intermetallic Fe2Pt3Ni3 (No. 99) (+2% isotropic strain within the (001) plane) was studied in DFT (PBEsol), where its cell volume per atom equals 12.7 Å³/atom.
Within DFT (PBE), zirconium hafnium oxide (Zr2HfO6) (No. 164) is found to have a cell volume per atom of 11.1 Å³/atom.
Within DFT (PBE), potassium sodium lithium sulfide (K3NaLi4S4) (No. 215) (remark: doubtful) is found to have a directionally averaged hole effective mass (harmonic mean) of 1.696 m₀.
ordered In0.25Ga0.75P (No. 160) was studied in LAK (remark: doubtful: it includes the strain energy of another functional's geometry), where its enthalpy of formation equals -0.51 eV/atom.
Within DFT (PBE), Ni2GeNb (No. 59) is found to have a cell volume per atom of 13.6 Å³/atom.
In4O4SSe (No. 47) was studied in DFT (PBEsol), where its unit-cell parameter a equals 3.603 Å, its b equals 4.100 Å, its unit-cell parameter c equals 11.76 Å, its ρ equals 6.064 g/cm^3, its avg. NN distance rNN equals 2.257 Å and its shortest In–neighbor distance in the first coordination shell equals 2.159 Å.
Within B3LYP, sodium tantalum niobium oxide (Na2TaNbO6) (No. 99) is found to have a calculated Eg of 3.33 eV.
K2Ag2SeTe (No. 99) (+2% isotropic strain within the (001) plane) was studied in PET-OMat-S (machine-learned potential), where its cell volume per atom equals 29.7 Å³/atom.